Calculated properties

Rh2As2SeS (P21)
functional: r²SCAN+rVV10
remark: doubtful: it includes the strain energy of another functional's geometry
enthalpy of mixing ΔH_mix from the P213 end members RhAsS and RhAsSe: 12.48 meV per atom